the (1 1 0) La3Sc surface (space group Pm-3m, no. 221) was studied in PBE, where its work function φ equals 3.05 eV. Within r2SCAN, the (0 0 1) SrRu2Ge2 surface (space group I4/mmm, no. 139) is found to have a work function φ of 1.90 eV. the (1 0 0) LiPdH surface (space group P4/mmm, no. 123) was studied in r2SCAN, where its work function φ equals 2.96 eV. Within r2SCAN, the (1 0 1) BaNiGe surface (space group Pnma, no. 62) (spin polarisation off) is found to have a work function φ of 2.16 eV. The (110) surface of AcPt (space group Pm-3m) was studied in PBE, where its work function φ equals 2.62 eV. the (0001) Ba2SrPd2 surface (space group R-3m, no. 166) was studied in r2SCAN, where its work function φ equals 2.30 eV. the (1 1 0) CsCl-type ScRh surface was studied in PBE, where its work function φ equals 3.95 eV. Within r2SCAN, the (100) surface of SrNiC2 (space group Amm2) (no spin) is found to have a work function φ of 2.16 eV. the (3 1 2) Th2Mo surface (space group I4/mcm, no. 140) was studied in r2SCAN+rVV10, where its work function φ equals 3.21 eV. the (3 0 1) PdPtGe surface (space group Pnma, no. 62) was studied in r2SCAN, where its work function φ equals 4.88 eV. Within r2SCAN+rVV10, the (1 0 3) BaPd2Sb2 surface (space group I4/mmm, no. 139) is found to have a work function φ of 3.71 eV. Within PBE, the (0001) AlB2-type ScB2 surface is found to have a work function φ of 3.11 eV. Measurements on ScB2 (P6/mmm) find a work function of 2.9 eV (298 K).